Calculated properties

Within SCAN, MgCdZnO3 (P1) (P1 order with 69% unlike pairs) (remark: doubtful: it includes the strain energy of another functional's geometry) is found to have a formation enthalpy of -1.9 eV atom⁻¹.
Within PBE, B-niobium pentoxide (No. 15) (remark: doubtful: it includes the strain energy of another functional's geometry) is found to have a formation enthalpy of -2.6 eV atom⁻¹. Experiment gives Nb2O5 (Ta2O5 type) a formation enthalpy of -1904 kJ/mol, or -2.819 eV/atom (298 K).
Within PBE, Hf2NbO6 (No. 164) (remark: doubtful: it includes the strain energy of another functional's geometry) is found to have a formation enthalpy of -3.1 eV atom⁻¹.
Re2CuGa (No. 123) was studied in PBE (remark: doubtful: it includes the strain energy of another functional's geometry), where its formation enthalpy equals 0.5 eV atom⁻¹.
Within PBE, ZrTa2TiSi4 (No. 47) is found to have a formation enthalpy of -0.4 eV atom⁻¹.
ordered Sn0.25Si0.75O2 (No. 156) was studied in r2SCAN+rVV10, where its formation enthalpy equals -2.5 eV atom⁻¹.
CdMn3O7 (No. 148) was studied in PBE+U, where its formation enthalpy equals -1.8 eV atom⁻¹.
Within PET-OMAD-S (machine-learned potential), InGa3Al2P6 (No. 156) is found to have a formation enthalpy of -0.4 eV atom⁻¹.